Relaxed structures from a DFT study of these cases:
- C on O's site with added F near the interface of amorphous HfO2 on amorphous InGaZnO4
- C on O's site near the interface of amorphous HfO2 on amorphous InGaZnO4

They can include metastable forms and reference structures, such as a clean host or a free molecule. Learned potentials proposed many of the starting structures, and made any amorphous part.

A periodic cell (CFGa20Hf40In20O159Zn20, net moment 1 μB), relaxed in r2SCAN:
261
Lattice="11 0 0 0 11 0 0 0 26.3517" pbc="T T T"
O 7.878 1.043 0.052
O 6.053 8.398 0.113
In 1.741 9.311 0.231
O 4.385 5.704 0.437
O 5.198 0.08 0.455
Ga 0.872 4.342 0.73
O 3.444 8.254 0.676
In 9.53 2.171 0.883
O 10.381 5.597 0.88
Zn 5.242 2.024 0.992
O 0.235 7.956 1.123
O 7.637 9.773 1.537
Zn 6.991 7.498 1.594
O 7.193 5.428 1.696
In 4.856 9.55 1.807
O 0.757 10.289 1.844
In 1.887 1.041 1.889
In 9.71 9.563 1.853
Zn 7.275 0.596 2.045
O 0.775 2.847 1.994
O 1.851 5.364 2
O 3.668 2.143 2.181
Ga 9.009 5.515 2.232
In 3.661 6.579 2.223
O 6.654 2.421 2.319
O 8.804 7.459 2.293
Ga 0.675 6.776 2.484
O 9.278 0.86 2.628
O 9.254 3.669 2.635
O 5.377 7.739 2.792
O 3.218 10.432 2.812
Zn 2.955 3.759 2.897
Zn 6.219 4.195 2.905
O 2.014 7.818 3.151
O 4.526 4.849 3.448
O 5.854 10.856 3.368
O 10.477 5.938 3.647
Ga 1.644 9.61 3.571
Zn 4.231 0.924 3.69
Zn 8.19 2.431 3.802
In 0.121 3.852 3.805
O 10.354 9.285 3.92
O 1.262 0.603 4.079
O 7.699 5.977 4.532
In 9.144 7.601 4.513
In 10.228 0.374 4.567
O 2.014 3.967 4.6
In 5.819 7.144 4.75
Ga 6.872 10.361 4.78
O 6.822 3.269 4.966
O 3.706 6.749 4.951
O 7.31 8.638 4.992
O 8.2 0.657 5.182
O 10.227 2.6 5.189
O 3.767 1.735 5.373
O 2.091 9.405 5.442
In 3.697 4.723 5.563
Zn 5.496 2.166 5.945
Ga 7.318 4.781 5.883
In 2.035 0.648 6.073
Ga 3.008 7.949 6.095
O 6.004 0.092 6.261
O 5.675 5.54 6.315
O 9.917 7.526 6.489
O 10.994 10.744 6.473
O 4.777 8.417 6.713
Zn 0.426 8.784 6.716
Ga 10.653 3.017 6.938
Ga 7.798 0.951 7.024
O 0.14 4.734 7.336
Ga 4.875 10.133 7.33
O 8.421 4.791 7.359
O 1.852 7.368 7.384
Ga 9.814 6.038 7.524
O 1.031 1.909 7.639
O 6.531 2.258 7.621
O 3.345 4.419 7.622
Zn 5.557 6.89 7.72
O 3.18 10.756 7.67
O 9.217 2.109 7.765
Zn 1.788 5.54 8.049
O 8.495 10.557 8.02
In 10.45 0.357 8.428
O 7.29 7.082 8.576
O 0.648 9.474 8.762
In 7.831 3.4 8.95
O 5.765 10.518 8.913
Zn 5.479 1.484 9.135
In 7.894 8.945 9.071
Zn 2.056 2.175 9.222
Ga 2.402 9.964 9.18
Ga 4.215 4.459 9.314
O 4.601 6.362 9.32
O 10.387 6.582 9.264
O 3.975 2.573 9.636
O 3.684 8.78 9.784
O 6.129 4.38 10.044
Ga 0.052 8.22 9.997
O 2.455 5.326 10.126
O 2.194 0.378 10.277
O 6.97 1.856 10.329
O 10.116 0.889 10.38
O 9.16 3.881 10.482
In 6.442 6.463 10.514
Ga 3.19 7.077 10.512
O 9.435 8.894 10.523
Ga 5.199 9.67 10.452
Ga 9.723 5.614 10.701
O 6.642 8.621 10.832
O 1.465 2.66 11.032
O 1.507 7.895 11.08
In 8.317 0.673 11.332
Zn 0.671 0.633 11.556
O 8.279 6.344 11.566
In 3.477 1.741 11.711
Ga 1.759 4.347 11.681
Zn 6.67 3.243 11.784
O 0.058 5.187 11.891
C 4.491 10.729 11.924
O 4.556 6.871 11.953
O 3.577 3.92 12.148
In 9.882 3.268 12.458
In 8.653 8.386 12.46
O 0.388 9.999 12.604
O 8.07 2.242 12.825
F 5.996 0.881 12.936
Ga 4.467 5.279 12.919
O 4.263 9.93 12.886
O 8.304 10.42 12.923
Ga 1.062 8.355 12.981
O 10.807 1.588 13.19
O 6.182 4.552 13.159
O 10.419 7.488 13.343
Zn 5.416 8.192 13.387
O 2.591 1.077 13.5
O 2.036 6.771 13.509
O 1.235 3.974 13.624
Zn 7.765 5.799 13.691
O 7.164 7.625 13.655
Zn 10.164 10.764 13.862
O 9.406 4.66 13.987
Hf 0.238 5.749 14.155
Zn 3.036 10.439 14.404
Hf 1.34 2.182 14.537
Hf 7.27 1.052 14.573
O 4.262 5.598 14.744
O 1.815 8.913 14.804
O 5.573 2.358 15.153
O 4.647 8.362 15.165
Hf 2.968 7.189 15.341
O 8.854 10.97 15.328
Hf 5.671 4.317 15.438
O 0.604 0.367 15.59
O 8.299 2.453 15.699
O 7.336 5.308 15.667
O 6.035 10.922 15.78
O 2.787 2.648 15.939
O 10.934 2.851 15.917
O 1.634 5.697 15.864
O 10.19 6.063 15.915
Hf 9.159 4.309 16.195
O 3.344 10.748 16.264
Hf 9.868 1.196 16.539
Hf 4.482 1.345 16.597
Hf 5.73 9.124 16.755
Hf 1.181 9.787 16.807
O 7.419 8.16 16.93
O 2.32 7.915 17.179
O 10.72 8.297 17.171
O 5.371 4.353 17.366
Hf 0.552 6.455 17.471
Hf 1.733 3.4 17.561
O 10.86 4.385 17.663
O 4.974 7.443 17.806
O 10.383 10.655 17.828
O 8.267 4.692 17.954
O 5.813 1.527 18.087
Hf 6.686 6.169 18.138
Hf 8.959 8.818 18.162
O 9.279 2.051 18.293
O 3.44 2.344 18.337
O 2.112 10.289 18.448
O 2.085 5.199 18.589
O 5.066 9.948 18.562
O 7.911 10.482 18.602
O 0.986 2.029 18.729
Hf 3.479 8.55 19.037
Hf 5.203 3.28 19.191
O 8.058 7.238 19.192
Hf 9.778 3.846 19.307
O 10.546 6.159 19.329
Hf 9.611 0.505 19.649
Hf 2.522 0.888 19.733
O 5.785 5.376 19.699
O 1.616 7.81 19.726
Hf 6.27 0.287 19.791
O 9.926 8.947 19.99
O 6.818 2.562 20.196
O 4.532 1.309 20.417
Hf 1.348 5.809 20.408
O 8.57 4.84 20.524
O 0.44 0.222 20.648
O 2.975 9.972 20.644
O 0.382 4.077 20.738
O 4.234 7.637 20.653
O 9.623 2.283 20.774
O 4.137 3.869 20.81
Hf 9.226 6.733 20.907
O 8.081 0.218 20.963
Hf 0.731 9.168 21.067
O 2.236 2.034 21.422
O 5.964 9.943 21.464
Hf 4.653 5.76 21.6
Hf 7.553 3.571 21.768
O 0.123 7.044 21.774
Hf 0.334 2.276 21.882
O 7.877 7.843 21.872
O 2.531 5.967 22.001
Hf 4.113 2.365 22.339
O 6.489 5.222 22.284
Hf 4.152 9.248 22.268
Hf 7.878 9.797 22.409
O 2.048 8.717 22.609
O 10.063 9.556 22.577
O 4.009 0.243 22.853
O 6.153 2.451 22.89
O 8.927 5.618 22.862
O 5.066 7.398 23.094
O 4.132 4.314 23.223
O 8.716 2.891 23.29
O 0.581 0.835 23.452
O 0.398 3.42 23.53
Hf 1.512 6.991 23.471
Hf 7.238 6.724 23.568
O 8.511 0.114 24.021
O 7.244 8.764 24.126
O 3.259 2.138 24.312
Hf 9.676 4.435 24.373
Hf 10.392 10.427 24.384
O 3.945 9.274 24.52
O 6.118 0.306 24.551
Hf 7.297 2.001 24.588
O 0.079 6.033 24.603
O 2.933 6.355 24.718
Hf 4.12 0.252 24.875
O 5.887 5.843 24.887
O 0.604 8.633 24.891
Hf 1.192 2.073 25
Hf 3.99 4.349 25.187
O 8.484 6.347 25.265
Hf 4.571 7.419 25.32
O 8.229 3.607 25.64
O 5.564 3.063 25.723
Hf 7.261 10.024 25.79
O 10.792 0.81 25.927
O 10.741 3.345 25.929
Hf 10.148 7.277 25.882
O 9.298 9.253 25.912
O 2.25 3.696 26.014
O 2.376 0.386 26.108
Zn 6.832 4.83 26.255

A periodic cell (CFGa20Hf40In20O159Zn20, charge +3), relaxed in r2SCAN:
261
Lattice="11 0 0 0 11 0 0 0 26.3517" pbc="T T T"
O 7.829 1.034 0.077
O 5.997 8.408 0.145
In 1.692 9.332 0.231
O 4.342 5.698 0.439
O 5.153 0.096 0.471
Ga 0.853 4.347 0.732
O 3.391 8.27 0.68
In 9.483 2.176 0.86
O 10.363 5.605 0.868
Zn 5.194 2.028 0.993
O 0.193 7.959 1.152
Zn 6.929 7.501 1.615
O 7.607 9.771 1.569
O 7.147 5.443 1.686
In 4.82 9.563 1.817
In 1.867 1.063 1.877
In 9.675 9.529 1.87
O 0.724 10.299 1.877
O 0.757 2.861 2.001
O 1.804 5.365 2.049
Zn 7.233 0.597 2.074
O 3.634 2.191 2.216
Ga 8.977 5.522 2.191
In 3.602 6.598 2.172
O 6.582 2.428 2.35
O 8.737 7.442 2.337
Ga 0.64 6.802 2.532
O 9.227 3.697 2.594
O 9.211 0.925 2.673
Zn 6.143 4.211 2.841
O 5.293 7.737 2.819
O 3.201 10.485 2.816
Zn 2.93 3.803 2.946
O 1.998 7.826 3.206
O 5.824 10.862 3.418
O 4.514 4.894 3.526
Ga 1.657 9.641 3.561
Zn 4.227 0.981 3.695
O 10.432 5.946 3.669
Zn 8.171 2.472 3.758
In 0.086 3.868 3.77
O 10.262 9.273 3.952
O 1.22 0.623 4.095
In 9.043 7.58 4.533
In 10.188 0.364 4.559
O 7.597 5.932 4.6
O 1.964 3.947 4.669
In 5.72 7.019 4.733
Ga 6.804 10.289 4.827
O 6.865 3.177 5.037
O 7.177 8.552 5.043
O 3.645 6.682 5.117
O 10.152 2.642 5.154
O 8.186 0.517 5.25
O 3.767 1.8 5.42
O 2.134 9.478 5.431
In 3.636 4.638 5.656
Ga 7.257 4.718 5.935
Zn 5.542 2.077 5.954
In 2.029 0.632 6.053
Ga 2.949 7.99 6.121
O 5.959 0.032 6.334
O 5.576 5.376 6.436
O 9.827 7.547 6.52
O 10.961 10.738 6.503
Zn 0.328 8.819 6.717
O 4.674 8.396 6.849
Ga 10.634 3.079 6.865
Ga 7.832 0.9 7.035
O 0.105 4.769 7.433
O 8.405 4.798 7.385
O 1.724 7.484 7.379
Ga 4.807 10.117 7.409
O 1.021 1.945 7.52
O 6.588 2.201 7.64
Ga 9.764 6.076 7.568
O 9.261 2.114 7.741
O 3.225 4.351 7.85
Zn 5.448 6.829 7.751
O 3.136 10.822 7.763
Zn 1.73 5.706 8.106
O 8.495 10.62 8.196
In 10.482 0.451 8.446
O 7.203 7.109 8.562
Zn 2.234 2.81 8.678
In 7.909 3.348 8.919
O 0.601 9.602 8.893
O 5.725 10.445 9.009
In 7.842 8.943 9.091
Zn 5.652 1.39 9.169
O 10.22 6.721 9.337
Ga 2.366 10.038 9.263
O 4.558 6.28 9.437
O 4.101 2.438 9.525
Ga 4.4 4.377 9.489
O 3.644 8.781 9.781
O 6.263 4.354 9.971
O 2.045 5.763 10.062
Ga 10.953 8.335 10.099
O 10.178 0.994 10.445
O 7.131 1.783 10.351
O 1.498 2.901 10.529
In 6.458 6.465 10.505
Ga 5.129 9.56 10.506
O 9.065 3.907 10.553
Ga 3.114 7.169 10.58
O 9.325 9.059 10.637
O 2.363 0.165 10.68
Ga 9.653 5.644 10.746
O 6.613 8.593 10.859
O 1.449 8.133 11.163
In 8.423 0.506 11.368
In 3.192 1.943 11.38
Ga 1.683 4.521 11.39
O 3.698 4.183 11.472
Zn 0.656 0.432 11.554
O 8.239 6.397 11.609
Zn 6.849 3.226 11.732
O 10.978 5.124 11.902
O 4.511 6.989 11.99
F 5.306 0.951 12.219
C 5.032 10.558 12.215
In 9.907 3.149 12.396
In 8.693 8.49 12.652
O 0.068 9.937 12.655
Ga 4.447 5.276 12.751
O 8.117 2.103 12.869
O 6.129 4.506 12.986
Ga 1.008 8.38 13.027
O 0.204 1.707 13.111
O 7.971 10.47 13.069
O 2.932 1.11 13.308
O 1.686 4.101 13.313
O 4.893 10.065 13.288
O 10.41 7.419 13.352
O 1.973 6.782 13.485
Zn 7.76 5.706 13.575
Zn 5.489 7.959 13.553
O 7.267 7.564 13.771
O 9.456 4.556 13.92
Hf 0.245 5.678 14.078
Zn 10.712 10.987 14.148
Hf 1.824 2.44 14.339
O 4.186 5.533 14.552
Zn 2.895 10.597 14.597
Hf 7.714 0.969 14.733
O 1.859 8.941 14.732
O 5.97 2.301 15.098
O 4.636 8.187 15.232
Hf 2.919 7.119 15.29
O 9.356 0.072 15.446
Hf 5.505 4.223 15.388
O 7.214 5.176 15.47
O 1.062 0.314 15.612
O 3.326 2.853 15.728
O 8.782 2.456 15.757
O 0.568 2.854 15.784
O 1.639 5.534 15.813
O 10.188 6.052 15.809
O 6.462 10.887 15.875
Hf 9.003 4.431 16.147
O 3.913 10.665 16.191
Hf 4.809 1.365 16.562
Hf 10.371 1.416 16.755
Hf 5.634 9.184 16.757
Hf 1.042 9.631 16.871
O 7.3 8.103 16.993
O 2.159 7.804 17.09
O 10.582 8.192 17.199
O 5.357 4.355 17.328
Hf 1.899 3.444 17.373
Hf 0.475 6.35 17.418
O 10.752 4.239 17.537
O 4.855 7.464 17.842
O 10.462 10.637 17.845
O 8.157 4.773 17.904
O 5.945 1.548 18.127
O 3.492 2.332 18.227
Hf 6.58 6.222 18.17
Hf 8.857 8.766 18.195
O 1.033 1.9 18.282
O 2.225 10.225 18.287
O 9.305 1.989 18.358
O 2.008 5.171 18.516
O 5.087 9.935 18.618
O 7.902 10.453 18.665
Hf 3.458 8.52 19.056
Hf 5.202 3.288 19.211
Hf 9.745 3.834 19.297
O 10.497 6.081 19.275
O 7.978 7.232 19.251
Hf 2.53 0.847 19.629
Hf 9.548 0.44 19.692
O 5.692 5.391 19.708
O 1.582 7.799 19.703
Hf 6.254 0.254 19.846
O 9.891 8.925 19.991
O 6.793 2.598 20.244
O 4.508 1.304 20.362
Hf 1.306 5.79 20.373
O 0.448 0.212 20.547
O 8.527 4.82 20.492
O 0.388 4.008 20.628
O 2.931 9.988 20.603
O 4.188 7.647 20.691
O 9.617 2.255 20.796
O 4.089 3.856 20.795
Hf 9.181 6.703 20.913
O 8.036 0.219 21.025
Hf 0.69 9.162 21.063
O 2.212 2.005 21.302
O 5.933 9.921 21.5
Hf 4.6 5.749 21.616
O 0.085 6.997 21.737
Hf 7.535 3.591 21.815
Hf 0.332 2.244 21.867
O 7.88 7.829 21.914
O 2.475 5.936 21.976
Hf 4.073 2.354 22.317
O 6.439 5.229 22.284
Hf 4.105 9.242 22.276
Hf 7.836 9.782 22.455
O 2.008 8.697 22.587
O 10.051 9.568 22.565
O 3.971 0.247 22.839
O 8.87 5.546 22.841
O 6.105 2.453 22.902
O 5.022 7.4 23.111
O 4.085 4.307 23.209
O 8.67 2.865 23.336
O 0.569 0.82 23.439
O 0.368 3.411 23.502
Hf 1.481 6.964 23.454
Hf 7.202 6.708 23.578
O 8.478 0.078 24.056
O 7.196 8.739 24.16
O 3.215 2.139 24.29
Hf 9.646 4.415 24.384
Hf 10.37 10.422 24.388
O 3.896 9.282 24.517
O 6.084 0.285 24.558
Hf 7.239 1.995 24.609
O 0.042 6.027 24.579
O 2.902 6.353 24.71
Hf 4.086 0.257 24.867
O 5.845 5.837 24.894
O 0.575 8.627 24.896
Hf 1.163 2.078 24.987
Hf 3.958 4.347 25.175
O 8.469 6.329 25.251
Hf 4.534 7.429 25.311
O 5.527 3.055 25.721
O 8.208 3.588 25.683
Hf 7.237 10.018 25.812
O 10.761 0.811 25.921
O 10.727 3.347 25.926
Hf 10.131 7.271 25.875
O 9.271 9.238 25.935
O 2.227 3.695 26.02
O 2.345 0.4 26.118
Zn 6.809 4.828 26.244

A periodic cell (CFGa20Hf40In20O159Zn20, charge +1), relaxed in r2SCAN:
261
Lattice="11 0 0 0 11 0 0 0 26.3517" pbc="T T T"
O 7.878 1.044 0.06
O 6.052 8.406 0.121
In 1.741 9.32 0.228
O 4.39 5.708 0.447
O 5.204 0.086 0.465
Ga 0.883 4.345 0.734
O 3.441 8.261 0.683
In 9.531 2.173 0.873
O 10.402 5.612 0.898
Zn 5.243 2.027 0.986
O 0.228 7.972 1.129
O 7.647 9.77 1.546
Zn 6.994 7.498 1.588
O 7.199 5.429 1.69
In 4.859 9.55 1.807
In 1.897 1.045 1.884
In 9.715 9.56 1.852
O 0.762 10.296 1.858
Zn 7.272 0.594 2.038
O 0.794 2.855 2.007
O 1.857 5.365 2.014
O 3.676 2.147 2.191
Ga 9.013 5.514 2.231
In 3.655 6.589 2.216
O 6.644 2.42 2.335
O 8.8 7.452 2.312
Ga 0.668 6.775 2.479
O 9.271 0.88 2.64
O 9.261 3.674 2.636
O 5.377 7.735 2.795
O 3.227 10.435 2.822
Zn 2.953 3.764 2.893
Zn 6.205 4.201 2.867
O 2.007 7.816 3.159
O 5.862 10.853 3.376
O 4.532 4.845 3.467
Ga 1.653 9.611 3.568
Zn 4.242 0.929 3.688
O 10.482 5.937 3.659
Zn 8.185 2.433 3.785
In 0.125 3.854 3.805
O 10.34 9.288 3.927
O 1.269 0.605 4.09
O 7.699 5.964 4.548
In 9.14 7.596 4.513
In 10.23 0.377 4.56
O 2.02 3.957 4.609
In 5.822 7.12 4.74
Ga 6.879 10.344 4.781
O 6.844 3.24 4.994
O 3.712 6.747 4.954
O 7.3 8.62 5.008
O 8.208 0.631 5.197
O 10.237 2.599 5.191
O 3.781 1.732 5.383
O 2.091 9.402 5.445
In 3.691 4.724 5.563
Zn 5.516 2.14 5.942
Ga 7.317 4.764 5.893
In 2.041 0.643 6.07
Ga 3.007 7.945 6.092
O 6.008 0.078 6.264
O 5.668 5.518 6.317
O 9.913 7.515 6.491
O 10.994 10.736 6.469
O 4.77 8.409 6.723
Zn 0.424 8.773 6.702
Ga 10.659 3.004 6.939
Ga 7.802 0.937 7.027
O 0.142 4.72 7.344
Ga 4.872 10.126 7.328
O 8.422 4.78 7.368
O 1.848 7.349 7.371
Ga 9.819 6.026 7.521
O 1.041 1.898 7.635
O 6.536 2.24 7.631
O 3.349 4.407 7.619
Zn 5.539 6.874 7.714
O 3.179 10.751 7.669
O 9.222 2.093 7.761
O 8.489 10.547 8.037
Zn 1.791 5.529 8.054
In 10.456 0.339 8.415
O 7.277 7.07 8.556
O 0.648 9.457 8.747
O 5.76 10.508 8.91
In 7.838 3.381 8.957
In 7.884 8.924 9.055
Zn 5.492 1.47 9.15
Zn 2.061 2.151 9.223
Ga 2.398 9.948 9.174
Ga 4.221 4.442 9.313
O 4.601 6.343 9.32
O 10.384 6.582 9.255
O 3.985 2.557 9.635
O 3.679 8.759 9.764
O 6.132 4.36 10.031
Ga 0.046 8.219 9.994
O 2.45 5.317 10.116
O 2.192 0.357 10.273
O 6.996 1.839 10.324
O 10.148 0.878 10.358
Ga 5.188 9.649 10.441
O 9.186 3.869 10.461
In 6.439 6.443 10.509
Ga 3.185 7.064 10.512
O 9.424 8.894 10.498
Ga 9.727 5.605 10.689
O 6.632 8.602 10.8
O 1.481 2.652 11.023
O 1.504 7.897 11.071
In 8.37 0.688 11.33
O 8.28 6.342 11.535
Zn 0.687 0.611 11.565
In 3.475 1.744 11.725
Ga 1.757 4.339 11.68
Zn 6.652 3.191 11.813
O 0.062 5.184 11.878
O 4.551 6.866 11.944
C 4.483 10.729 11.898
O 3.576 3.921 12.142
In 8.652 8.385 12.445
In 9.903 3.277 12.464
O 0.308 9.968 12.576
O 8.103 2.239 12.82
F 5.919 1.111 12.916
Ga 4.471 5.276 12.919
O 4.312 9.959 12.891
O 8.221 10.41 12.881
Ga 1.042 8.352 12.982
O 6.181 4.543 13.146
O 10.801 1.567 13.157
O 10.404 7.471 13.328
Zn 5.419 8.188 13.398
O 2.561 1.056 13.484
O 2.025 6.764 13.495
O 1.209 3.952 13.614
O 7.162 7.608 13.625
Zn 7.763 5.788 13.685
Zn 10.124 10.766 13.854
O 9.399 4.664 13.978
Hf 0.236 5.743 14.156
Zn 3.058 10.436 14.404
Hf 1.315 2.158 14.548
Hf 7.22 1.098 14.569
O 4.263 5.613 14.736
O 1.813 8.92 14.769
O 5.534 2.381 15.182
O 4.64 8.376 15.163
Hf 2.958 7.199 15.329
O 8.807 10.992 15.29
Hf 5.662 4.337 15.457
O 0.561 0.362 15.57
O 8.241 2.468 15.705
O 7.332 5.319 15.661
O 5.992 10.933 15.755
O 2.752 2.639 15.943
O 10.872 2.844 15.88
O 1.633 5.704 15.854
O 10.187 6.063 15.911
Hf 9.15 4.314 16.195
O 3.293 10.761 16.265
Hf 9.824 1.194 16.526
Hf 4.461 1.343 16.612
Hf 5.734 9.129 16.758
Hf 1.178 9.803 16.806
O 7.424 8.169 16.926
O 2.317 7.928 17.163
O 10.719 8.302 17.166
O 5.365 4.38 17.379
Hf 0.55 6.46 17.467
Hf 1.738 3.407 17.577
O 10.864 4.38 17.65
O 4.978 7.458 17.807
O 10.374 10.665 17.814
O 8.267 4.704 17.955
O 5.811 1.538 18.085
Hf 6.688 6.18 18.15
Hf 8.962 8.825 18.162
O 9.273 2.06 18.285
O 3.44 2.352 18.341
O 5.055 9.968 18.547
O 2.095 10.295 18.457
O 2.088 5.209 18.586
O 7.908 10.492 18.591
O 0.984 2.04 18.741
Hf 3.477 8.558 19.037
Hf 5.205 3.287 19.195
O 8.062 7.249 19.197
Hf 9.784 3.853 19.304
O 10.548 6.159 19.323
Hf 9.616 0.513 19.645
Hf 2.52 0.892 19.742
O 5.791 5.384 19.711
O 1.618 7.814 19.721
Hf 6.273 0.299 19.79
O 9.931 8.962 19.987
O 6.818 2.564 20.198
O 4.532 1.316 20.419
Hf 1.352 5.816 20.408
O 8.576 4.845 20.526
O 2.978 9.978 20.644
O 0.441 0.231 20.653
O 0.385 4.083 20.74
O 4.236 7.645 20.652
O 9.625 2.29 20.768
O 4.139 3.875 20.813
Hf 9.229 6.737 20.908
O 8.086 0.222 20.958
Hf 0.734 9.175 21.065
O 2.238 2.039 21.429
O 5.967 9.95 21.461
Hf 4.658 5.767 21.602
Hf 7.555 3.575 21.767
O 0.127 7.051 21.771
Hf 0.334 2.282 21.881
O 7.88 7.848 21.873
O 2.536 5.972 22.002
Hf 4.116 2.371 22.341
O 6.494 5.226 22.29
Hf 4.155 9.253 22.267
Hf 7.88 9.802 22.406
O 2.052 8.722 22.608
O 10.064 9.561 22.58
O 4.013 0.248 22.856
O 6.158 2.454 22.894
O 8.934 5.628 22.868
O 5.069 7.405 23.096
O 4.136 4.319 23.226
O 8.723 2.896 23.286
O 0.583 0.842 23.457
O 0.403 3.425 23.535
Hf 1.518 6.995 23.468
Hf 7.243 6.729 23.569
O 8.512 0.123 24.023
O 7.249 8.769 24.129
O 3.264 2.143 24.318
Hf 9.686 4.436 24.367
Hf 10.395 10.434 24.381
O 3.946 9.279 24.525
O 6.122 0.308 24.558
Hf 7.305 1.999 24.583
O 0.085 6.037 24.605
O 2.937 6.36 24.723
Hf 4.125 0.256 24.874
O 5.889 5.851 24.891
O 0.608 8.639 24.893
Hf 1.198 2.08 25
Hf 3.998 4.353 25.189
O 8.488 6.349 25.276
Hf 4.572 7.425 25.318
O 8.244 3.6 25.643
O 5.574 3.071 25.729
Hf 7.266 10.025 25.792
O 10.798 0.817 25.934
O 10.751 3.355 25.938
Hf 10.155 7.282 25.878
O 9.302 9.258 25.915
O 2.261 3.697 26.024
O 2.382 0.39 26.117
Zn 6.851 4.834 26.241
